Computed values

Crystal, Space group, Functional, Bulk modulus [GPa]
Ca2O2BrCl, C2/m, MACE-MPA-0+D3(BJ) (machine-learned potential), 29